| formula | symmetry | system | theory | remark | result |
|---|---|---|---|---|---|
| monoclinic HfO2 | P21/c | F on O's site next to Sn on Hf's site, charge -1, on the O site with 3 Hf at 2.04 to 2.14 Å, atom: Sn with 6 O at 2.12 to 2.66 Å and 1 F at 2.38 Å, part of the defect | r2SCAN ΔSCF | such values missed their lab check, which had only other elements | Sn 3d XPS chemical shift vs. Sn on the Hf site (q = 0) -1.93 eV; initial-state component of the Sn 3d XPS chemical shift, referenced to tin substituting for hafnium in the 0 charge state -1.81 eV; final-state component of the Sn 3d CLS (vs. Sn_Hf with q = 0) -0.12 eV |
| rutile SnO2 | P42/mnm | Ca on Sn's site, charge -2, atom: Sn with 6 O at 1.99 to 2.09 Å, 3.2 Å from the defect | r2SCAN ΔSCF | such values missed their lab check, which had only other elements | ΔBE(Sn 3d) vs. defect-free bulk -1.03 eV; initial-state component of the tin 3d XPS chemical shift, referenced to the defect-free host -1.05 eV; screening contribution to the Sn 3d binding-energy shift with respect to the pristine crystal 0.02 eV |
| diamond-cubic Ge | Fd-3m, No. 227 | pair made of substitutional C and substitutional Sn, at the measured lattice, charge 0, atom: Sn with 1 C at 2.27 Å and 3 Ge at 2.62 Å, part of the defect | PBEsol ΔSCF on r2SCAN geometries | such values missed their lab check, which had only other elements; one k-point can split like atoms by about 0.3 eV | Sn 3d XPS chemical shift vs. Sn on the Ge site (q = 0) 0.26 eV |
| alpha-SnO | - | vacant O site, charge 0, atom: Sn with 3 O at 2.23 to 2.26 Å, 2.2 Å from the defect | PBEsol ΔSCF on r2SCAN geometries | such values missed their lab check, which had only other elements | ΔBE(Sn 3d) vs. defect-free bulk -0.38 eV |